compound & case & method & remark & result \\
\hline
clean Mo(110) surface & reaction Mo(CO)6 → Mo(CO)5* + CO* at a full inhibitor layer of hexafluoroacetylacetone (enol) (bound by Hhfac → C5HO2F6* + ½ H2; 2.6 per nm²), surface cell area 1.54 nm² & rev-vdW-DF2//r²SCAN+rVV10 & not checked against measurements; the inhibitors move aside, over an unknown barrier & energy change of reaction from isolated reactants to adsorbed products 1.65 eV \\
amorphous Al2O3 with 7.2 OH per nm² & reaction C3H9OSi* + H2O → C3H10OSi + OH* at a full inhibitor layer of (dimethylamino)trimethylsilane (bound by SiMe3(NMe2) + H* → SiC3H9* + C2H7N; 2.7 per nm²), 1.11 nm² cell & ωB97M-V//r²SCAN+rVV10 & r2SCAN+rVV10 missed its lab check on layers' densities and losses; one patch of a glass that a learned potential made; other bonds change too; the slab has a lower form & energy change of reaction from isolated reactants to adsorbed products -0.07 eV; ΔE$_{rxn}$ (separated reactants → separated products) 0.76 eV; gaseous product desorption energy 0.83 eV \\